Compound  Space group  Case  Theory  Remark  Result
Heusler SnFe2Ti  -  (110) face, film thickness 8.4 Å  DFT-PBEsol  doubtful  density of states within about 0.2 eV of the Fermi energy 1.137 states/eV per atom
AlAg  R-3m, rhombohedral  (11-20) face, film thickness 8.8 Å  PBE+D3(BJ)  -  density of states within about 0.2 eV of the Fermi energy 0.400 states/eV per atom
vanadium dioxide(B)  -  (001) face, film thickness 18.5 Å  revPBE  -  density of states within about 0.2 eV of the Fermi energy 0.421 states/eV per atom; spin polarization around the Fermi energy 99.91 %; highest spin magnetic moment among all atomic sites 1.278 μB
Ti3CN2  P-3m1, trigonal  (10-10) face, film thickness 7.8 Å  DFT-PBE  doubtful: the average over energy may be far from the value at the Fermi level itself, and can even change the other way  density of states within about 0.2 eV of the Fermi energy 0.403 states/eV per atom
tetragonal lanthanum dicarbide  -  -  DFT-PBE  -  density of states within about 0.2 eV of the Fermi energy 0.327 states/eV per atom; average v_F 7.570 10⁵ m/s
AgLi  I41/amd, tetragonal  (001) face, film thickness 6.0 Å  PBEsol+D3  doubtful  density of states within about 0.2 eV of the Fermi energy 0.385 states/eV per atom
Sn5Ba  P6/mmm, hexagonal  (11-20) face, film thickness 8.0 Å  DFT-PBEsol  doubtful  density of states within about 0.2 eV of the Fermi energy 0.693 states/eV per atom
Sc2SeTe2  R-3m, rhombohedral  -  PBE+D2  -  density of states within about 0.2 eV of the Fermi energy 0.114 states/eV per atom
MoSnS2Se2  Pm, monoclinic  -  DFT-PBE  -  density of states within about 0.2 eV of the Fermi energy 0.358 states/eV per atom
SnNiCu2  Pmmn, orthorhombic  (100) face, film thickness 6.4 Å  DFT-PBEsol  -  density of states within about 0.2 eV of the Fermi energy 0.537 states/eV per atom
dhcp aluminum  -  (0001) face, film thickness 4.6 Å  DFT (r2SCAN)  -  density of states within about 0.2 eV of the Fermi energy 0.559 states/eV per atom
Sn8AuNi  C222, orthorhombic  (010) face, film thickness 22.8 Å  DFT (r2SCAN)  doubtful  density of states within about 0.2 eV of the Fermi energy 0.404 states/eV per atom
Al4Mg  R-3m, rhombohedral  -  DFT-PBE  -  density of states within about 0.2 eV of the Fermi energy 0.426 states/eV per atom
CoNiGe2Si2  R-3m  (11-20) surface, 7.7 Å film  DFT-PBEsol  -  density of states within about 0.2 eV of the Fermi energy 0.434 states/eV per atom
In2AuNi3  I4mm, tetragonal  (100) face, film thickness 7.8 Å  DFT-PBEsol  -  density of states within about 0.2 eV of the Fermi energy 0.727 states/eV per atom
Pd (palladium)  -  (001) face, film thickness 11.7 Å  revPBE  -  density of states within about 0.2 eV of the Fermi energy 2.171 states/eV per atom
HfTe2 (hafnium ditelluride)  P-3m1, trigonal  atomically thin sheet, 1L nanosheet  optB88-vdW  -  density of states within about 0.2 eV of the Fermi energy 0.284 states/eV per atom
SnTiS4  P2/m, monoclinic  atomically thin sheet, 2 ML  rVV10  doubtful  density of states within about 0.2 eV of the Fermi energy 0.142 states/eV per atom
α-ThSi2-type lanthanum disilicide  -  (100) face, film thickness 4.3 Å  DFT-PBE  doubtful  density of states within about 0.2 eV of the Fermi energy 0.343 states/eV per atom
WMoSi4  Cmme  (110) surface, 5.9 Å film  DFT (LDA)  -  density of states within about 0.2 eV of the Fermi energy 0.434 states/eV per atom
AlInSe2Te  Cm, monoclinic  -  PBE+D3(BJ)  -  density of states within about 0.2 eV of the Fermi energy 0.137 states/eV per atom
NiO  -  (001) film, about 8 Å thick, with Mg for the outermost Ni  DFT-PBEsol  -  density of states within about 0.2 eV of the Fermi energy 0.182 states/eV per atom; spin polarization around the Fermi energy -4.53 %; highest spin magnetic moment among all atomic sites 1.460 μB
HfMoN2  P-6m2  (11-20) surface, 3.6 Å film  PW91  -  density of states within about 0.2 eV of the Fermi energy 0.598 states/eV per atom
L10 PtPd  -  (101) face, film thickness 4.6 Å  DFT-PBE  -  density of states within about 0.2 eV of the Fermi energy 2.183 states/eV per atom